Computed values

Crystal	Space group	System	experiment	Theory	Result
NiPt	P2/m, no. 10	uniaxial [001] strain of +3%	-	MEAM (force field)	strain energy per atom 7.006 meV/atom; uniaxial tensile stress (negative in compression) 5.640 GPa
TaMo3Pt2Co2	Fmm2, no. 42	-	-	DFT-HSE06	mean atomic volume 14 A^3/atom
PuRu3B2	P6/mmm	-	-	DFT-HSE06	electronic density of states near the Fermi level (within about 0.2 eV) 0.601 states/eV per atom; spin polarisation near the Fermi level 57.15 %; maximum spin magnetic moment on a single atom 4.729 Bohr magnetons
MgSnF6	R-3	at 10 GPa	-	DFT-r2SCAN	cell length a 4.698 Å; lattice parameter c 13.65 Å; volumetric mass density 4.905 g/cc; ⟨d_NN⟩ 1.927 Å; Sn-site bond length averaged over the 6 nearest neighbours 1.960 Å
ZrO2	P42/nmc	-	band gap 5.8 eV (tetragonal)	WC	theoretical energy band gap 4.0 eV
Pd5Si2	C2/c, no. 15	-	-	rSCAN	electronic density of states near the Fermi level (within about 0.4 eV) 0.308 states/eV per atom
TaNi3Si2	C2/m, no. 12	-	-	DFT-r2SCAN	formation energy per atom -0.5 eV atom⁻¹
Cu6Hf2TaAs6	P-31m	-	-	DFT-HSE06	theoretical energy band gap 0.0 eV